Task: estimate the r²SCAN+rVV10 result for the (010) facet of ordered Ge0.25Si0.75C (space group #31).
Answer: valence band maximum below the vacuum level 5.59 eV

Q: What does r²SCAN give for the (110) facet of AlSbSiO6 (space group #102)?
A: The valence band maximum below the vacuum level is 7.95 eV.

Q: What does r²SCAN give for the (21-1) surface of La2YScO6 (space group P21/c)?
A: The valence band maximum below the vacuum level is 5.88 eV.

Q: What does r²SCAN give for the (010) facet of Li2PbO2 (space group #2)?
A: The valence band maximum below the vacuum level is 4.86 eV.

Task: estimate the r²SCAN result for the (12-32) facet of LaCu7In6O14 (space group #148).
Answer: valence band maximum below the vacuum level 4.75 eV

Q: What does r²SCAN give for the (120) facet of orthorhombic perovskite cadmium titanium oxide (space group #62)?
A: The valence band maximum below the vacuum level is 7.24 eV.

Q: What does r²SCAN+rVV10 give for the (001) facet of matlockite-type bismuth oxide bromide?
A: The valence band maximum below the vacuum level is 7.44 eV.
When BiOBr (P4/nmm) is measured, the ionisation energy is 5.94 eV (as-prepared powder, UPS).

Q: What does r²SCAN give for the (001) facet of MgAs (space group #61)?
A: The valence band maximum below the vacuum level is 4.54 eV.